First-principles data

## the reaction AlH(CH3)2* → AlH(CH3)* + CH3* on Al-terminated Al3Ta(110)
optB88-vdW//rev-vdW-DF2 results
remark: this method puts whole depositions too far uphill
ΔE_rxn (species adsorbed separately): 0.27 eV

## a-SiBCN containing 8 at.% H (Si28B24N54C8H10 cell), reaction B-N + NH3 → B-NH2 + H-N of one molecule with one B-N bond, one B–N bond (1.46 Å) chosen for a low-lying TS, with 1 N and 2 C around the attacked B, and 1 B and 2 Si around the leaving N, whose other bonds lie at 98° and 130° to it
PBE0-D3(BJ) on r²SCAN+rVV10 geometries results
remark: the same calculation in r2SCAN+rVV10 missed its lab check on reaction energies; the glass is a bond-switching model; this glass's gap and easiest reactions may be those of defects; the attacked bond doesn't fully break
E(product) − E(empty glass) − E(free molecule): -0.83 eV

## Al(CH3)BrCl* dissociation to AlBrCl* + CH3* on Al3Ti(110)-Al
optB88-vdW//rev-vdW-DF2 results
remark: this method puts whole depositions too far uphill
ΔE_rxn (species adsorbed separately): 0.35 eV

## Si0.5Ge0.5(100)-(2×1) with one Cl per dimer atom, etch step (*Si)2GeCl2 + Cl(g) → (*Si)GeCl3 + *Si• (Cl• breaking the Ge-Si back bond, from the Ge side; once the site has reacted with 1 Cl2), Ge site with initial d(Ge–Cl) = 2.14, 2.24 Å and d(Ge–Si) = 2.37, 2.46 Å, 1.22 nm² supercell
r²SCAN+rVV10 results
remark: not checked against measurements; includes the strain of a crowded layer; its electronic state is in doubt; one random arrangement of the alloy; without the halogen atom's spin-orbit coupling
ΔE_rxn (separated reactants → product, most favourable site found): -2.26 eV

## hydroxylated m-ZrO2(-111) surface (4.5 bridging OH/nm²), reaction O-H* + MoOF4 → O-MoOF3* + HF, 1.33 nm² periodic slab model
ωB97M-V//r²SCAN+rVV10 results
remark: not checked against measurements; other bonds change too
overall energy change of reaction from isolated reactants to isolated products: -2.36 eV
product desorption energy: 0.86 eV

## *CHCHCH → *CHCHC + *H on the N/Ti-terminated TiN(100) facet
r²SCAN+rVV10//rev-vdW-DF2 results
remark: not checked against measurements
ΔE_rxn (species adsorbed separately): 0.70 eV

## amorphous SiCN:H dielectric whose H atomic fraction is 39% (represented by Si36N22C28H54), reaction Si-CH3 + H2S → Si-SH + CH4 of one molecule with one Si-CH3 bond, avg. over 3 typical bond sites
r²SCAN+rVV10 results
remark: this method missed its lab check on reaction energies; the glass is a bond-switching model
energy change on reaction (starting from the free gas and the empty glass, by-product lost to the gas phase, negative if energetically favoured): -0.84 eV

## dissociation of adsorbed H2 into 2 adsorbed H atoms on Ni(111)
RPBE//rev-vdW-DF2 results
remark: not checked against measurements
ΔE_rxn (species adsorbed separately): -0.76 eV

## CH3C(CH2)CH3(a) → CH3CCH3(a) + CH2(a) at the Si-terminated WSi2(112) surface, tetragonal polymorph
optB88-vdW//rev-vdW-DF2 results
remark: not checked against measurements; the surface itself rearranges
ΔE_rxn (species adsorbed separately): 0.34 eV

## splitting of chemisorbed SiHBr3 into adsorbed SiHBr2 and a bromine adatom on Si-terminated NbSi2(10-12)
RPBE//rev-vdW-DF2 results
remark: not checked against measurements
ΔE_rxn (species adsorbed separately): -0.99 eV

## hydroxylated m-HfO2(-111) (2.3 terminal OH nm⁻², 2.3 bridging OH nm⁻²), reaction O-H* + SiMe3(NMe2) → O-SiMe3* + HNMe2 (first ligand exchange), 1.31 nm² simulation cell
r²SCAN+rVV10 results
remark: not checked against measurements; other bonds change too
reaction energy after desorption of the gaseous product, relative to the separated reactants: -1.10 eV
reaction energy from separated reactants to adsorbed products, before desorption: -1.51 eV
E_des of the gaseous product: 0.41 eV

## adsorbate-free β-Si3N4(0001), etch step COF2(g) → COF (on 1 N and 1 Si) + F (on 1 Si) (COF2 breaking its C-F bond), lateral cell size: 1.50 nm²
HSE06-D3(BJ)//r²SCAN+rVV10 results
remark: not checked against measurements; the surface is metastable, as it has a lower form
ΔE_rxn from isolated reactants to product: -6.12 eV